Relaxed structures from a DFT study of an O vacancy near the interface of orthorhombic Hf0.5Zr0.5O2(100) on amorphous SiO2

They can include metastable forms and reference structures, such as a clean host or a free molecule. Learned potentials proposed many of the starting structures, and made any amorphous part.

A reaction's end (H2Hf25O173Si37Zr25, charge +2), relaxed in r2SCAN:
262
Lattice="11.3069 0 0 0.0483 11.343 0 0 0 25.8547" pbc="T T T"
O 11.174 10.28 0.024
O 6.724 1.062 0.164
O 2.861 6.005 0.157
O 4.937 7.648 0.202
O 7.255 8.827 0.243
O 9.296 1.875 0.289
O 0.322 6.76 0.313
O 4.857 4.09 0.424
O 2.437 10.911 0.359
Zr 2.434 1.832 0.926
Zr 9.11 4.105 0.928
Hf 1.081 4.951 0.903
Hf 3.545 9.277 1.007
Zr 11.29 8.6 1.153
Zr 6.83 10.679 1.249
Zr 4.64 5.84 1.261
Hf 10.467 0.604 1.42
Hf 5.918 2.761 1.362
Hf 8.229 7.384 1.376
O 8.797 10.724 1.739
O 4.261 1.569 1.777
O 10.916 3.674 1.821
O 6.591 6.178 1.851
O 1.853 8.441 1.876
O 7.701 3.308 2.438
O 2.038 3.404 2.44
O 5.33 10.082 2.399
O 0.941 1.078 2.453
O 9.918 7.911 2.537
O 8.9 5.596 2.577
O 4.166 7.912 2.628
O 3.246 5.577 2.672
O 11.04 10.22 2.676
O 6.503 1.01 2.76
O 0.718 6.106 2.939
O 5.305 3.982 3.038
O 7.489 8.658 2.959
O 3.021 10.712 3.031
O 9.794 1.603 3.121
Zr 4.604 0.499 3.6
Zr 0.274 2.843 3.591
Zr 7.062 5.099 3.632
Zr 2.425 7.318 3.583
Zr 9.264 9.678 3.683
Hf 5.644 8.582 3.929
Hf 1.269 10.861 3.949
Hf 7.961 1.804 4.019
Hf 3.437 4.063 4.006
Hf 10.314 6.29 3.986
O 3.498 1.97 4.466
O 10.341 4.227 4.523
O 5.825 6.522 4.468
O 1.247 8.772 4.498
O 8.127 11.092 4.55
O 0.515 1.259 5.018
O 9.581 8.077 5.043
O 5.07 10.327 5.026
O 7.312 3.545 5.079
O 2.762 5.806 5.13
O 1.678 3.543 5.24
O 8.473 5.821 5.209
O 3.943 8.079 5.242
O 10.722 10.353 5.264
O 6.206 1.278 5.366
O 4.688 4.244 5.735
O 0.176 6.503 5.731
O 6.97 8.802 5.66
O 2.456 11.066 5.728
O 9.192 2.012 5.803
Zr 2.31 1.787 6.272
Zr 9.127 4.089 6.277
Zr 4.59 6.349 6.259
Zr 0.089 8.601 6.259
Zr 6.867 10.852 6.274
Hf 10.402 0.584 6.521
Hf 5.862 2.876 6.644
Hf 1.397 5.137 6.64
Hf 8.142 7.416 6.56
Hf 3.654 9.665 6.58
O 6.448 6.21 7.113
O 1.935 8.537 7.126
O 4.133 1.738 7.186
O 10.959 3.968 7.206
O 8.672 10.874 7.221
O 0.785 1.173 7.615
O 9.893 7.96 7.644
O 7.655 3.408 7.745
O 3.181 5.662 7.712
O 5.389 10.241 7.665
O 8.795 5.684 7.844
O 4.301 7.987 7.849
O 2.049 3.418 7.939
O 11.013 10.242 7.854
O 6.472 1.16 8.03
O 7.512 8.576 8.288
O 0.778 6.242 8.36
O 3.035 10.816 8.376
O 9.744 1.776 8.519
O 5.293 3.934 8.461
Zr 6.957 5.247 8.909
Zr 2.53 7.446 8.877
Zr 9.177 9.72 8.909
Zr 4.661 0.626 8.967
Zr 0.292 2.992 8.971
H 10.027 1.057 9.099
Hf 10.235 6.413 9.163
Hf 1.196 10.836 9.162
Hf 5.701 8.741 9.268
Hf 7.734 1.97 9.354
Hf 3.473 4.079 9.356
O 1.22 8.786 9.646
O 5.729 6.646 9.683
O 10.287 4.329 9.864
O 8.409 0.124 10.028
O 3.498 1.99 9.989
O 0.509 1.247 10.129
O 9.651 8.141 10.21
O 2.752 5.849 10.28
O 5.166 10.485 10.29
O 8.415 6.016 10.408
O 10.714 10.363 10.41
O 7.387 3.692 10.491
O 3.915 8.237 10.519
O 1.613 3.579 10.627
O 6.181 1.491 10.692
O 7.186 9.108 10.824
O 11.315 6.54 11.03
O 4.703 4.337 11.067
O 2.245 10.892 11.121
H 9.232 2.281 11.287
Zr 2.167 1.583 11.544
Zr 4.467 6.452 11.462
Zr 0.162 8.649 11.455
Zr 9.05 4.41 11.56
Hf 10.05 0.406 11.726
Zr 6.746 11.008 11.75
Hf 8.255 7.645 11.801
Hf 1.271 5.302 11.891
O 6.413 6.504 12.145
Hf 5.899 3.11 12.212
O 1.874 8.24 12.264
Hf 3.375 9.551 12.308
O 10.861 4.036 12.536
O 0.269 1.544 12.63
O 8.465 11.31 12.644
O 3.048 5.849 12.872
O 9.886 8.258 12.868
O 3.478 1.064 12.97
O 8.799 5.919 13.016
O 10.976 10.387 12.982
O 5.17 10.462 13.105
O 6.081 1.337 13.208
O 4.623 7.848 13.159
O 1.888 3.34 13.292
O 7.462 3.929 13.257
O 7.272 8.487 13.426
Si 0.276 2.926 13.457
Si 6.13 7.392 13.548
O 4.526 3.494 13.628
Si 4.778 0.564 13.829
O 0.82 5.918 13.782
Si 10.346 9.31 14.05
O 2.697 9.922 14.14
Si 7.83 5.276 14.187
Si 3.147 3.559 14.44
Si 2.296 6.177 14.356
O 6.536 6.206 14.615
O 0.337 8.728 14.786
O 11.017 2.718 14.896
O 9.211 9.611 15.148
O 2.868 4.935 15.224
O 2.587 7.509 15.185
Si 1.896 8.98 15.175
O 4.72 0.695 15.444
O 2.835 2.377 15.495
O 8.697 5.042 15.508
O 0.353 0.306 15.968
Si 11.042 1.772 16.217
Si 4.069 1.86 16.411
O 9.551 7.376 16.466
O 9.489 1.575 16.603
O 5.025 3.181 16.555
Si 9.229 8.96 16.66
O 1.81 9.592 16.68
Si 9.428 5.795 16.767
O 10.811 5.01 17.063
Si 0.569 10.521 17.153
O 0.536 2.624 17.327
O 7.479 3.092 17.306
O 7.803 9.153 17.445
O 10.48 9.699 17.394
Si 6.026 3.6 17.767
O 3.642 1.414 17.905
Si 8.67 2.177 17.861
Si 11.077 3.804 18.136
O 8.638 5.59 18.138
O 6.095 5.175 18.164
O 0.898 11.337 18.506
O 8.033 0.951 18.681
O 9.715 3.098 18.703
Si 7.078 8.921 18.915
Si 7.335 5.82 19.033
O 5.552 2.753 19.056
O 5.461 9.061 19.176
O 0.671 4.312 19.344
O 7.319 7.391 19.329
Si 4.246 1.854 19.369
O 1.258 6.899 19.679
O 7.787 9.969 19.92
Si 8.439 0.075 19.975
Si 0.313 10.954 19.968
O 10.067 11.273 20.034
O 4.716 0.535 20.146
O 0.535 9.374 20.08
O 3.285 2.663 20.408
O 7.475 5.051 20.439
Si 1.157 5.434 20.366
O 3.071 8.728 20.39
Si 1.538 8.233 20.562
Si 4.677 8.786 20.594
O 2.626 5.112 20.928
O 0.98 0.444 21.133
O 5.077 4.371 21.199
O 8 0.894 21.271
O 5.176 7.427 21.332
Si 3.566 3.92 21.428
Si 4.69 0.147 21.723
Si 6.578 4.608 21.705
O 0.169 5.512 21.653
O 5.052 9.918 21.698
O 1.083 7.927 22.096
O 7.199 3.247 22.289
O 3.262 0.414 22.374
Si 7.235 1.65 22.434
Si 1.691 0.65 22.548
O 5.754 1.024 22.565
O 6.49 5.762 22.845
Si 0.445 6.611 22.814
Si 5.455 7.01 22.873
O 3.382 3.683 23.03
O 1.398 2.128 23.148
O 4.078 6.675 23.645
O 10.391 6.766 23.669
O 6.167 8.213 23.724
O 1.22 10.918 23.662
O 8.094 1.384 23.791
O 1.592 6.183 23.862
Si 2.516 2.845 24.111
Si 2.809 6.926 24.643
O 3.318 1.73 24.956
Si 10.18 6.432 25.249
O 2.633 8.457 25.153
Si 5.88 8.671 25.223
Si 1.13 11.104 25.242
Si 7.921 1.895 25.28
O 1.875 3.574 25.474
O 10.674 4.777 25.503
O 5.206 10.095 25.617
O 7.426 3.397 25.65
O 0.592 1.228 25.782
O 8.634 5.887 25.808
O 9.674 7.982 25.84

A reaction's end (H2Hf25O173Si37Zr25, charge +2), relaxed in r2SCAN:
262
Lattice="11.3069 0 0 0.0483 11.343 0 0 0 25.8547" pbc="T T T"
O 11.182 10.284 0.031
O 6.731 1.073 0.15
O 2.862 6.012 0.153
O 4.934 7.661 0.209
O 9.304 1.881 0.279
O 0.325 6.77 0.316
O 7.256 8.835 0.252
O 4.868 4.107 0.407
O 2.445 10.923 0.361
Zr 2.438 1.842 0.923
Zr 9.115 4.114 0.926
Hf 1.085 4.96 0.9
Hf 3.55 9.291 1.017
Zr 11.297 8.608 1.163
Zr 6.836 10.696 1.245
Hf 5.923 2.774 1.346
Zr 4.644 5.848 1.26
Hf 10.471 0.612 1.419
Hf 8.235 7.399 1.388
O 8.802 10.732 1.739
O 4.266 1.585 1.769
O 10.92 3.691 1.821
O 6.591 6.199 1.855
O 1.861 8.45 1.884
O 7.701 3.322 2.425
O 2.046 3.42 2.43
O 5.337 10.092 2.399
O 0.946 1.094 2.457
O 8.9 5.612 2.589
O 4.172 7.929 2.645
O 9.925 7.927 2.55
O 6.505 1.022 2.741
O 3.244 5.6 2.669
O 11.049 10.235 2.684
O 0.721 6.127 2.948
O 5.307 4.011 3.018
O 7.499 8.663 2.977
O 3.021 10.731 3.033
O 9.799 1.617 3.111
Zr 4.611 0.506 3.592
Zr 0.285 2.854 3.59
Zr 7.065 5.115 3.631
Zr 2.431 7.335 3.595
Zr 9.277 9.697 3.699
Hf 5.655 8.594 3.937
Hf 7.964 1.813 4
Hf 3.442 4.088 4
Hf 10.319 6.309 3.996
Hf 1.266 10.891 3.965
O 3.513 1.991 4.454
O 10.349 4.242 4.516
O 5.835 6.534 4.483
O 1.256 8.8 4.508
O 8.11 11.1 4.536
O 0.526 1.287 5.036
O 5.087 10.339 5.026
O 7.319 3.558 5.06
O 2.774 5.823 5.136
O 9.588 8.098 5.06
O 1.689 3.566 5.219
O 8.485 5.834 5.238
O 6.203 1.3 5.342
O 3.953 8.092 5.257
O 10.719 10.395 5.281
O 4.699 4.257 5.727
O 0.191 6.525 5.732
O 6.978 8.808 5.684
O 2.487 11.083 5.723
O 9.187 2.019 5.769
Zr 2.349 1.805 6.244
Zr 9.143 4.08 6.256
Zr 4.596 6.358 6.264
Zr 0.099 8.639 6.25
Zr 6.869 10.883 6.268
Hf 10.388 0.635 6.597
Hf 5.881 2.891 6.635
Hf 1.384 5.142 6.642
Hf 8.137 7.432 6.581
Hf 3.674 9.684 6.596
O 6.464 6.221 7.133
O 4.17 1.732 7.181
O 10.977 3.964 7.193
O 1.945 8.572 7.15
O 8.685 10.885 7.213
O 0.849 1.139 7.608
O 7.653 3.442 7.723
O 3.169 5.663 7.716
O 9.905 7.979 7.656
O 5.416 10.251 7.663
O 11.043 10.232 7.842
O 2.075 3.38 7.895
O 8.826 5.674 7.909
O 4.315 7.985 7.859
O 6.538 1.163 7.996
O 7.537 8.593 8.334
O 5.28 3.954 8.443
O 0.768 6.258 8.362
O 3.08 10.815 8.395
O 9.785 1.811 8.493
Zr 0.325 2.8 8.897
Zr 6.932 5.236 8.923
Zr 2.539 7.442 8.874
Zr 9.227 9.773 8.896
Zr 4.726 0.656 8.964
H 9.573 4.17 9.05
Hf 10.242 6.534 9.168
Hf 1.237 10.782 9.159
Hf 7.894 1.919 9.287
Hf 3.452 4.073 9.34
Hf 5.715 8.748 9.281
O 5.742 6.649 9.705
O 1.195 8.735 9.664
O 10.216 4.273 9.771
O 8.353 0.036 10.047
O 3.529 1.998 10.009
O 0.636 1.175 10.126
O 9.611 8.186 10.248
O 2.753 5.84 10.28
O 5.19 10.501 10.266
O 10.742 10.355 10.397
O 7.448 3.66 10.454
O 8.451 5.998 10.467
O 3.914 8.232 10.535
O 1.565 3.572 10.572
O 6.207 1.496 10.657
O 7.079 9.04 10.932
O 4.722 4.336 11.035
O 11.283 6.502 11.021
O 2.277 10.834 11.143
H 9.23 2.247 11.278
Zr 2.191 1.541 11.535
Zr 4.471 6.446 11.464
Zr 0.153 8.648 11.484
Hf 10.033 0.388 11.681
Zr 8.975 4.415 11.667
Zr 6.744 11.02 11.725
Hf 8.225 7.636 11.849
Hf 1.282 5.288 11.86
Hf 5.892 3.071 12.148
O 6.405 6.443 12.183
O 1.859 8.204 12.282
Hf 3.373 9.516 12.348
O 10.851 4.013 12.463
O 0.257 1.523 12.585
O 8.475 11.273 12.635
O 3.043 5.83 12.864
O 9.879 8.231 12.891
O 3.473 1.012 12.989
O 10.968 10.363 12.964
O 8.773 5.898 13.098
O 5.179 10.427 13.11
O 6.076 1.312 13.179
O 1.888 3.312 13.246
O 7.461 3.895 13.244
O 4.617 7.807 13.184
Si 0.271 2.907 13.401
O 7.279 8.382 13.533
O 4.519 3.457 13.576
Si 6.107 7.32 13.595
Si 4.789 0.531 13.829
O 0.808 5.867 13.762
Si 10.33 9.309 14.053
Si 7.786 5.229 14.24
O 2.692 9.881 14.177
Si 2.278 6.143 14.346
Si 3.149 3.526 14.402
O 6.461 6.108 14.654
O 11.021 2.716 14.847
O 0.313 8.72 14.799
O 9.193 9.62 15.146
O 2.867 4.896 15.196
O 2.541 7.466 15.204
Si 1.871 8.949 15.204
O 4.747 0.684 15.444
O 2.848 2.349 15.467
O 8.656 5.001 15.557
O 0.34 0.3 15.951
Si 11.044 1.779 16.178
Si 4.078 1.849 16.401
O 9.506 7.368 16.458
O 9.488 1.598 16.555
O 5.028 3.175 16.552
Si 9.197 8.959 16.653
O 1.773 9.577 16.703
Si 9.411 5.789 16.786
O 10.807 5.021 17.059
Si 0.532 10.524 17.151
O 0.541 2.64 17.28
O 7.476 3.07 17.315
O 7.773 9.154 17.438
O 10.445 9.7 17.391
Si 8.684 2.161 17.84
Si 6.026 3.587 17.771
O 3.641 1.408 17.896
Si 11.082 3.801 18.116
O 6.103 5.161 18.17
O 8.649 5.582 18.172
O 0.781 0.027 18.495
O 8.088 0.909 18.646
O 9.73 3.079 18.683
Si 7.06 8.919 18.912
Si 7.333 5.814 19.048
O 5.551 2.738 19.058
O 5.444 9.055 19.176
O 0.667 4.298 19.337
O 7.306 7.388 19.321
Si 4.239 1.846 19.365
O 1.237 6.886 19.668
O 7.765 9.966 19.921
Si 8.435 0.064 19.976
O 0.56 9.374 20.029
Si 0.302 10.95 19.97
O 4.702 0.528 20.148
O 10.055 11.23 20.116
O 3.28 2.663 20.4
Si 1.144 5.423 20.362
O 3.069 8.693 20.393
O 7.47 5.057 20.46
Si 1.528 8.221 20.546
Si 4.671 8.774 20.598
O 2.616 5.111 20.919
O 0.996 0.432 21.125
O 7.964 0.927 21.231
O 5.068 4.379 21.192
O 5.191 7.424 21.337
Si 3.559 3.921 21.419
Si 4.683 0.141 21.726
Si 6.564 4.611 21.718
O 0.164 5.506 21.656
O 5.033 9.91 21.7
O 1.047 7.936 22.076
O 7.172 3.248 22.307
O 3.262 0.423 22.384
Si 7.225 1.651 22.431
Si 1.689 0.649 22.548
O 5.753 1.006 22.572
Si 0.432 6.617 22.809
O 6.477 5.758 22.863
Si 5.455 7.017 22.882
O 3.374 3.687 23.022
O 1.392 2.128 23.144
O 4.071 6.697 23.647
O 10.383 6.774 23.671
O 6.173 8.217 23.733
O 1.218 10.92 23.664
O 8.103 1.383 23.776
O 1.587 6.208 23.856
Si 2.51 2.851 24.104
Si 2.804 6.943 24.645
O 3.317 1.741 24.952
O 2.628 8.471 25.163
Si 5.882 8.68 25.23
Si 1.136 11.107 25.245
Si 7.931 1.902 25.265
Si 10.18 6.445 25.254
O 1.871 3.583 25.466
O 10.677 4.788 25.5
O 7.439 3.405 25.635
O 5.21 10.106 25.619
O 0.597 1.233 25.783
O 8.638 5.9 25.819
O 9.679 7.994 25.85

A reaction's end (H2Hf25O173Si37Zr25, charge +2), relaxed in r2SCAN:
262
Lattice="11.3069 0 0 0.0483 11.343 0 0 0 25.8547" pbc="T T T"
O 11.175 10.281 0.031
O 6.723 1.072 0.155
O 2.864 6.01 0.154
O 4.938 7.652 0.205
O 7.255 8.836 0.246
O 9.297 1.886 0.291
O 0.326 6.774 0.317
O 4.86 4.105 0.406
O 2.437 10.915 0.364
Zr 2.424 1.839 0.933
Zr 9.108 4.119 0.929
Hf 1.083 4.965 0.909
Hf 3.546 9.28 1.004
Zr 11.286 8.608 1.17
Zr 6.825 10.691 1.248
Hf 5.911 2.773 1.35
Zr 4.638 5.843 1.268
Hf 10.462 0.61 1.422
Hf 8.226 7.398 1.385
O 8.792 10.734 1.741
O 4.252 1.589 1.778
O 10.914 3.692 1.824
O 6.588 6.194 1.851
O 1.855 8.45 1.874
O 7.689 3.322 2.425
O 2.03 3.413 2.443
O 5.318 10.093 2.394
O 0.931 1.091 2.462
O 8.895 5.609 2.583
O 4.163 7.921 2.633
O 9.91 7.925 2.552
O 6.492 1.02 2.743
O 3.221 5.593 2.663
O 11.037 10.233 2.685
O 0.707 6.127 2.944
O 5.289 4.015 3.015
O 7.483 8.671 2.966
O 3.006 10.735 3.049
O 9.788 1.618 3.113
Zr 4.595 0.511 3.599
Zr 0.264 2.853 3.598
Zr 7.056 5.113 3.629
Zr 2.419 7.336 3.588
Zr 9.265 9.696 3.698
Hf 5.642 8.595 3.93
Hf 7.952 1.813 4.001
Hf 3.424 4.081 4
Hf 10.309 6.301 3.997
Hf 1.251 10.888 3.971
O 3.496 1.989 4.472
O 10.332 4.238 4.521
O 5.817 6.534 4.468
O 1.239 8.795 4.502
O 8.1 11.099 4.536
O 0.506 1.286 5.044
O 5.068 10.337 5.027
O 7.297 3.553 5.053
O 2.757 5.822 5.128
O 9.576 8.091 5.056
O 1.675 3.562 5.242
O 8.465 5.828 5.222
O 3.935 8.095 5.245
O 6.182 1.29 5.341
O 10.704 10.386 5.281
O 4.682 4.262 5.721
O 0.179 6.519 5.734
O 6.966 8.807 5.672
O 2.459 11.083 5.737
O 9.168 2.015 5.772
Zr 4.578 6.361 6.249
Zr 2.308 1.803 6.272
Zr 9.113 4.081 6.272
Zr 0.082 8.628 6.256
Zr 6.861 10.871 6.262
Hf 10.369 0.626 6.597
Hf 5.847 2.882 6.619
Hf 1.382 5.145 6.646
Hf 8.139 7.427 6.569
Hf 3.654 9.683 6.588
O 6.439 6.229 7.111
O 1.939 8.546 7.13
O 4.137 1.743 7.194
O 10.952 4.002 7.192
O 8.673 10.861 7.214
O 0.811 1.147 7.628
O 7.602 3.438 7.698
O 3.166 5.662 7.711
O 9.9 7.949 7.652
O 5.397 10.25 7.661
O 11.034 10.222 7.844
O 8.791 5.675 7.858
O 4.305 7.991 7.851
O 6.519 1.155 7.991
O 2.01 3.401 7.953
O 7.526 8.58 8.315
O 5.25 3.954 8.437
O 0.774 6.254 8.375
O 3.054 10.821 8.393
O 9.751 1.805 8.456
Zr 0.182 2.892 8.914
Zr 6.931 5.234 8.87
Zr 2.532 7.458 8.864
Zr 9.217 9.737 8.894
Zr 4.712 0.642 8.959
Hf 10.231 6.413 9.163
Hf 1.203 10.841 9.155
Hf 7.88 1.927 9.261
Hf 3.445 4.067 9.33
Hf 5.712 8.742 9.265
O 5.728 6.638 9.688
O 1.23 8.78 9.652
O 10.265 4.289 9.922
O 8.358 0.051 10.033
O 3.506 1.998 9.995
O 0.57 1.225 10.165
O 9.645 8.136 10.221
O 2.776 5.852 10.281
O 5.186 10.487 10.264
O 7.379 3.657 10.433
O 8.38 6.02 10.401
O 10.728 10.346 10.389
O 3.93 8.229 10.532
O 6.195 1.484 10.654
O 1.545 3.59 10.686
O 7.121 9.052 10.893
O 11.31 6.523 11.034
O 4.696 4.318 11.06
O 2.273 10.852 11.139
H 9.248 2.264 11.267
Zr 4.514 6.439 11.45
Zr 0.166 8.637 11.447
Zr 2.21 1.543 11.53
Zr 8.924 4.422 11.517
H 11.166 3.506 11.583
Hf 10.059 0.389 11.676
Zr 6.764 11.024 11.704
Hf 8.25 7.642 11.82
Hf 1.373 5.378 11.853
Hf 5.888 3.058 12.159
O 6.441 6.452 12.165
O 1.878 8.157 12.25
Hf 3.389 9.497 12.305
O 10.921 3.915 12.455
O 8.496 11.281 12.62
O 0.298 1.504 12.66
O 3.107 5.835 12.899
O 9.894 8.233 12.873
O 3.504 1.048 12.979
O 8.824 5.864 13.02
O 10.991 10.362 12.95
O 5.176 10.425 13.08
O 6.103 1.297 13.186
O 7.463 3.888 13.216
O 4.654 7.814 13.167
O 1.939 3.305 13.325
Si 0.382 2.838 13.531
O 7.309 8.401 13.5
O 4.568 3.46 13.631
Si 6.145 7.331 13.577
Si 4.805 0.521 13.818
O 0.853 5.822 13.774
Si 10.349 9.305 14.034
O 2.696 9.871 14.132
Si 7.833 5.22 14.181
Si 2.32 6.128 14.37
Si 3.209 3.525 14.463
O 6.527 6.12 14.626
O 0.331 8.708 14.779
O 11.013 2.744 14.924
O 9.221 9.625 15.136
O 2.912 4.9 15.243
O 2.563 7.468 15.202
Si 1.888 8.947 15.174
O 4.751 0.655 15.437
O 2.86 2.336 15.502
O 8.716 4.998 15.495
O 0.351 0.314 15.971
Si 11.039 1.773 16.249
Si 4.097 1.811 16.414
O 9.53 7.368 16.433
O 5.037 3.146 16.546
O 9.487 1.578 16.619
Si 9.223 8.957 16.64
O 1.803 9.583 16.669
Si 9.421 5.787 16.751
O 10.81 5.018 17.068
Si 0.565 10.513 17.147
O 0.536 2.633 17.346
O 7.48 3.094 17.308
O 7.799 9.154 17.428
O 10.478 9.688 17.382
Si 6.021 3.593 17.761
O 3.667 1.376 17.909
Si 8.666 2.183 17.877
Si 11.072 3.818 18.149
O 6.079 5.171 18.145
O 8.62 5.588 18.115
O 0.894 11.333 18.498
O 8.03 0.958 18.695
O 9.712 3.109 18.712
Si 7.078 8.923 18.902
Si 7.319 5.818 19.014
O 5.551 2.752 19.054
O 5.464 9.077 19.18
O 7.304 7.388 19.304
Si 4.253 1.845 19.374
O 0.665 4.328 19.353
O 1.274 6.908 19.686
O 7.806 9.957 19.907
Si 8.442 0.07 19.979
Si 0.317 10.957 19.967
O 10.072 11.284 20.032
O 0.538 9.378 20.077
O 4.733 0.538 20.163
O 3.283 2.658 20.402
O 7.464 5.05 20.419
Si 1.16 5.446 20.377
O 3.078 8.745 20.398
Si 1.546 8.244 20.57
Si 4.686 8.796 20.601
O 2.625 5.107 20.934
O 0.987 0.446 21.131
O 5.075 4.363 21.196
O 7.992 0.869 21.282
O 5.183 7.433 21.331
Si 3.565 3.913 21.429
Si 4.697 0.15 21.741
Si 6.578 4.605 21.694
O 0.168 5.532 21.658
O 5.065 9.922 21.71
O 1.087 7.943 22.102
O 7.209 3.243 22.267
O 3.263 0.413 22.38
Si 7.24 1.649 22.439
Si 1.692 0.651 22.552
O 5.755 1.032 22.585
O 6.495 5.759 22.832
Si 0.446 6.628 22.821
Si 5.462 7.009 22.872
O 3.383 3.677 23.031
O 1.397 2.13 23.149
O 4.083 6.674 23.641
O 10.393 6.787 23.677
O 6.176 8.207 23.729
O 1.217 10.921 23.665
O 8.106 1.395 23.79
O 1.595 6.192 23.861
Si 2.513 2.849 24.116
Si 2.816 6.931 24.641
O 3.312 1.734 24.962
O 2.643 8.463 25.147
Si 5.883 8.672 25.225
Si 1.129 11.105 25.248
Si 7.924 1.906 25.279
Si 10.181 6.447 25.256
O 1.87 3.581 25.476
O 10.676 4.792 25.505
O 7.429 3.408 25.641
O 5.207 10.099 25.612
O 0.589 1.23 25.785
O 8.635 5.901 25.813
O 9.675 7.994 25.852
